{"compound": "NaDyS2", "space_group": "R-3m, no. 166", "method": "r²SCAN+rVV10", "ρ_calc [g/cm³]": 4.67, "energy relative to competing phases [meV atom⁻¹]": -142}
{"compound": "SrIn3 (30-31)", "space_group": "P63/mmc, no. 194", "method": "DFT (r2SCAN)", "remark": "perhaps lowered by a distortion", "surface energy γ [J m-2]": 0.57}